First-principles data

Compound  Case  Functional  Remark  Result
α-cristobalite SiO2(101) with 4.9 single silanols per nm²  Si atom (in a molecule with no bond to the surface; bonded to 4 O) of intact adsorbed Si(OEt)4, coverage 0.61 per nm²  HSE06 ΔSCF on r2SCAN+rVV10 geometries  not checked against measurements  core-level Si 2p3/2 binding-energy shift (relative to Si bonded to 4 O in gaseous Si(OEt)4) 0.88 eV
(2×2)-O/Ru(0001) (0.25 ML, hcp hollow)  Si atom (in SiH; bonded to H, and to O and 2 Ru of the surface) of reacted SiH3 (split into SiH2 (on O and Ru) and H (on Ru)), coverage = 0.99/nm2  RPBE ΔSCF on r2SCAN+rVV10 geometries  not checked against measurements; other products may be lower  Si 2p3/2 binding energy shift relative to Si bonded to 4 H in gas-phase SiH4, with the work function of the adsorbate-free surface added -2.32 eV